Calculated properties

| Compound | Space group | Case | Functional | Ionization potential (IP) [eV] |
|---|---|---|---|---|
| Ca$_{2}$Hf$_{3}$O$_{8}$(110) | C2/m | 10.9 Å film | DFT-LDA | 6.09 |
| HfTiNi2Si2 | R3m | (11-20) surface, 7.9 Å film | HSE | 4.14 |
| BiMnO$_{3}$ (bismuth manganite) | Pnma | (100)-oriented surface, 8.4 Å film | HSE | 5.84 |
| Rb$_{2}$KAt$_{3}$(11$\bar{2}$0) | P$\bar{3}$m1 | 7.8 Å film | rev-vdW-DF2 | 4.91 |